HSEsol gives Cu4NH (P-42m, no. 111) (at a (001) biaxial strain of +1.2%) a calculated max. energy gap near EF of 0.591 eV and a calculated gap between the highest occupied and lowest unoccupied levels of 0.591 eV.